Formula & Space group & Theory & Result \\
\hline
Ni3Ti(PO4)4 & Pm & r²SCAN+U & ρλ product along the least favorable axis 518 ×10⁻¹⁶ Ω m²; spin polarization of the current 100 % \\
Ba5AcS6 & C2/m & r²SCAN+rVV10 & ρλ product along the least favorable axis 51.3 ×10⁻¹⁶ Ω m² \\
NbWTe4 & Cm, No. 8 & r²SCAN+rVV10 & ρλ product along the least favorable axis 90.1 ×10⁻¹⁶ Ω m² \\
ScRh6Sn4 & P-6m2, No. 187 & DFT-r2SCAN & ρλ product along the least favorable axis 24.3 ×10⁻¹⁶ Ω m² \\
Hf6Ru5Ir & Immm, No. 71 & DFT-r2SCAN & ρλ product along the least favorable axis 21.0 ×10⁻¹⁶ Ω m² \\
Sr3Y4S8 & C2/m, No. 12 & r²SCAN+rVV10 & ρλ product along the least favorable axis 34.3 ×10⁻¹⁶ Ω m² \\
Ba3Ti2NbO9 & P-3m1 & r²SCAN+U & ρλ product along the least favorable axis 262 ×10⁻¹⁶ Ω m² \\
Ni2Rh3Pt4 & C2/m, No. 12 & DFT-r2SCAN & ρλ product along the least favorable axis 9.87 ×10⁻¹⁶ Ω m²; spin polarization of the current -21 % \\
GaHfTa2N2 & P63/mmc, No. 194 & DFT-r2SCAN & ρλ product along the least favorable axis 21.7 ×10⁻¹⁶ Ω m² \\
LaPd2Zn & Pnma, No. 62 & DFT-r2SCAN & ρλ product along the least favorable axis 23.6 ×10⁻¹⁶ Ω m² \\
Nb5V & Cmmm, No. 65 & DFT-r2SCAN & ρλ product along the least favorable axis 9.34 ×10⁻¹⁶ Ω m² \\
MnCu4In & P63mc, No. 186 & DFT-r2SCAN & ρλ product along the least favorable axis 24.1 ×10⁻¹⁶ Ω m²; spin polarization of the current 73 % \\
Zr2TaGe2 & P4/mbm & DFT-r2SCAN & ρλ product along the least favorable axis 22.9 ×10⁻¹⁶ Ω m² \\
La2Zn4GeSi3 & P-4m2 & DFT-r2SCAN & ρλ product along the least favorable axis 90.1 ×10⁻¹⁶ Ω m² \\
La2Cu2Al & C2/c, No. 15 & DFT-r2SCAN & ρλ product along the least favorable axis 27.3 ×10⁻¹⁶ Ω m² \\
BaAg2Zn4 & I4/mmm, No. 139 & DFT-r2SCAN & ρλ product along the least favorable axis 18.8 ×10⁻¹⁶ Ω m² \\
Nb8W & I4/mmm, No. 139 & DFT-r2SCAN & ρλ product along the least favorable axis 6.11 ×10⁻¹⁶ Ω m² \\
CaHf2F11 & Ibam, No. 72 & DFT-r2SCAN & ρλ product along the least favorable axis 119 ×10⁻¹⁶ Ω m²; spin polarization of the current -100 % \\
YMgPd4Ga2 & R-3m, No. 166 & DFT-r2SCAN & ρλ product along the least favorable axis 14.9 ×10⁻¹⁶ Ω m² \\
Zr3Ti4As4 & Immm, No. 71 & DFT-r2SCAN & ρλ product along the least favorable axis 23.2 ×10⁻¹⁶ Ω m² \\
Au5Sn & Cmmm, No. 65 & DFT-r2SCAN & ρλ product along the least favorable axis 13.8 ×10⁻¹⁶ Ω m² \\
BaZnSn & P63/mmc, No. 194 & DFT-r2SCAN & ρλ product along the least favorable axis 201 ×10⁻¹⁶ Ω m² \\
Sr2CaLaIr & P4/mmm, No. 123 & DFT-r2SCAN & ρλ product along the least favorable axis 31.0 ×10⁻¹⁶ Ω m² \\
Ti6Mn5Co & Immm, No. 71 & DFT-r2SCAN & ρλ product along the least favorable axis 13.2 ×10⁻¹⁶ Ω m²; spin polarization of the current -28 % \\
TiZn16 & Cmcm, No. 63 & DFT-r2SCAN & ρλ product along the least favorable axis 29.4 ×10⁻¹⁶ Ω m² \\
ZrPd5As & P4/mmm, No. 123 & DFT-r2SCAN & ρλ product along the least favorable axis 33.9 ×10⁻¹⁶ Ω m² \\
BaCu4Ga4 & I4/m, No. 87 & DFT-r2SCAN & ρλ product along the least favorable axis 52.6 ×10⁻¹⁶ Ω m² \\
La6Ir3Au2 & C2/m, No. 12 & DFT-r2SCAN & ρλ product along the least favorable axis 43.1 ×10⁻¹⁶ Ω m² \\
Fe13Ga9 & C2/m & DFT-r2SCAN & ρλ product along the least favorable axis 20.2 ×10⁻¹⁶ Ω m²; spin polarization of the current 88 % \\
1T-LiTiS2 & P-3m1, No. 164 & DFT-r2SCAN & ρλ product along the least favorable axis 112 ×10⁻¹⁶ Ω m²; spin polarization of the current 45 % \\
Hf2MnAu & P4/mmm, No. 123 & DFT-r2SCAN & ρλ product along the least favorable axis 60.5 ×10⁻¹⁶ Ω m² \\
LaScPt & P4/nmm, No. 129 & DFT-r2SCAN & ρλ product along the least favorable axis 16.2 ×10⁻¹⁶ Ω m² \\